PBE predicts that Mg5Cu2O7 (space group I4/mmm, #139) has an average volume per atom of 9.6 Å3/atom.
MACE-MPA-0 (machine-learned potential) predicts that TaNbP2 (space group P3m1, #156) has an average volume per atom of 15.8 Å3/atom.